Computed values

- S-doped Σ3 (111)[1-10] symmetric tilt grain boundary of fcc Ir, one solute atom per 0.77 nm²: r2SCAN meta-GGA (remark: only its sign was checked against measurements) Rice-Wang change in the work of separation per solute atom (negative if embrittling) (solute left where the cleavage finds it) -3.05 eV, change in the work of separation per area (solute left where the cleavage finds it) -0.64 J/m²